First-principles data

r2SCAN+U, scaled to measurement run on MgCN3H3 (P63/m) finished: Mn²⁺ emission energy (r2SCAN+U) = 1.53 eV
an optimally tuned hybrid with spin-orbit coupling run on W₂Cs₃N₅ (I4₁, no. 80) finished: calculated band-gap energy = 3.18 eV
r2SCAN+U run on V₃BO₆ (210) surface (Pnma, no. 62) finished: E_ads (H₂O, metal/metalloid ion site) = -1.33 eV, E_ads (NH₃, metal/metalloid ion site) = -1.51 eV, ΔΔE_ads(H₂O − NH₃) at a metal/metalloid ion site = 0.18 eV
DFT-r2SCAN run on ZrGe₂O₆ (101) surface (P4₂/mnm, no. 136) finished: E_vac − E_VBM = 7.82 eV